Computed values

DFT (PBEsol) gives the germanium impurity atom on the (111) facet of Cu (Fm-3m, No. 225) (surface: vicinal (332) (unreconstructed), step: B (close-packed, triangular microfacet), terrace width: 11.7 Å, line density: 1 Ge/7.6 Å of step, site: substitutional Ge_Cu in the step edge) a Δz above the unrelaxed step-edge atoms of -0.02 Å, a Δx from the unrelaxed step edge (+x towards the lower terrace) of -0.08 Å and a nearest Ge–Cu separation of 2.50 Å.